{"formula": "Mg₂VO₃", "sg": "#164", "case": "neutral vanadium-site vacancy", "xc": "r²SCAN+U", "change of the net moment by a vacancy [μB]": 1.04}
{"formula": "Y₃InN", "sg": "#63", "case": "neutral nitrogen-site vacancy", "xc": "r2SCAN meta-GGA", "change of the net moment by a vacancy [μB]": 0.41}
{"formula": "NaCdSbS₃", "sg": "#15", "case": "neutral sulfur-site vacancy", "xc": "r²SCAN+rVV10", "change of the net moment by a vacancy [μB]": 0.00}
{"formula": "K₂Ag₂GeSe₄", "sg": "#70", "case": "neutral silver-site vacancy", "xc": "r²SCAN+rVV10", "change of the net moment by a vacancy [μB]": 0.00}
{"formula": "AgCd₂GaS₄", "sg": "#31", "case": "neutral silver-site vacancy", "xc": "r²SCAN+rVV10", "change of the net moment by a vacancy [μB]": 0.00}
{"formula": "ordered In₀.₅Al₀.₅N", "sg": "#33", "case": "neutral aluminum-site vacancy", "xc": "r2SCAN meta-GGA", "change of the net moment by a vacancy [μB]": 3}
{"formula": "Lu₂ZrO₅", "sg": "#15", "case": "neutral oxygen-site vacancy", "xc": "HSE06 hybrid DFT", "change of the net moment by a vacancy [μB]": 0.00}
{"formula": "α-SrSiO₃", "case": "neutral silicon-site vacancy", "xc": "r2SCAN meta-GGA", "change of the net moment by a vacancy [μB]": 2}
{"formula": "Heusler ScPd2Sn", "sg": "Fm-3m", "case": "neutral Sn vacancy", "xc": "r2SCAN meta-GGA", "change of the net moment by a vacancy [μB]": 0.00}
{"formula": "defect chalcopyrite MgGa₂Se₄", "case": "neutral gallium-site vacancy", "xc": "r²SCAN+rVV10", "change of the net moment by a vacancy [μB]": 1}
{"formula": "ScSiS₃", "sg": "#162", "case": "neutral sulfur-site vacancy", "xc": "r2SCAN meta-GGA", "change of the net moment by a vacancy [μB]": 0.00}
{"formula": "CaLaMnSbO₆", "sg": "#7", "case": "neutral manganese-site vacancy", "xc": "r²SCAN+U", "change of the net moment by a vacancy [μB]": 5}
{"formula": "Sc₃N₂", "sg": "#166", "case": "neutral nitrogen-site vacancy", "xc": "r2SCAN meta-GGA", "change of the net moment by a vacancy [μB]": 0.40}
{"formula": "YCuS2", "sg": "P3m1", "case": "neutral Cu vacancy", "xc": "r2SCAN meta-GGA", "change of the net moment by a vacancy [μB]": 0.00}
{"formula": "CdZn2S3", "sg": "Cc", "case": "neutral Zn vacancy", "xc": "r²SCAN+rVV10", "change of the net moment by a vacancy [μB]": 0.00}
{"formula": "Mg₂SiSe₄", "sg": "#82", "case": "neutral selenium-site vacancy", "xc": "r2SCAN meta-GGA", "change of the net moment by a vacancy [μB]": 0.00}